First-principles data

r²SCAN run on SrCaAg (#12), (001) slab, 14.5 Å slab finished: WF = 2.70 eV
r2SCAN+rVV10 run on ZrBr2I2 (P-1), Ta substituting for Zr, 1 in 6 finished: net magnetic moment of the simulation cell (spin only) = 1 μ_B, maximum spin magnetic moment on a single atom = 0.633 μ_B
GGA-PBEsol run on Mn2CoAl (#99), Rh-on-Co substitution, 1/8 substitution (remark: doubtful) finished: substitution energy = -0.28 eV
r2SCAN+rVV10 run on NbCr2Se6 (C2/m), sheet, 2 layers finished: WF = 5.86 eV
PET-OMat-S (machine-learned potential) run on In6Al2N4As3P (Cm) finished: ΔH_f = -0.07 eV atom⁻¹
GGA-PBEsol run on ilmenite-type zinc metasilicate, Pb-on-Zn substitution, 1/14 substitution finished: calculated width of the largest electronic gap close to E_F = 2.426 eV, calculated E_LUMO − E_HOMO = 2.426 eV
HISS run on TiCu2 (Cmcm), (100) surface, 3.9 Å film finished: electronic DOS in a window of about ±0.4 eV centered on the Fermi energy = 0.733 states/eV per atom
HSE06 run on Fr2NaAsBr6 (Fm-3m), (110) surface, 7.8 Å film finished: ionization potential = 6.71 eV
HSE06 run on Si2CN4 (#41) finished: calculated width of the largest electronic gap close to E_F = 5.792 eV, calculated E_LUMO − E_HOMO = 5.792 eV
vdW-DF2 run on Hf5Te8 (#12) finished: electronic DOS in a window of about ±0.4 eV centered on the Fermi energy = 0.510 states/eV per atom
GGA-PBEsol run on Pb4SnSTe4 (#8) finished: V/N = 31.2 Å³ per atom
HSE06 run on strontium orthogermanate (#11), (010) slab, 14.6 Å slab finished: calculated smallest valence-to-conduction band gap at the same k-point = 4.891 eV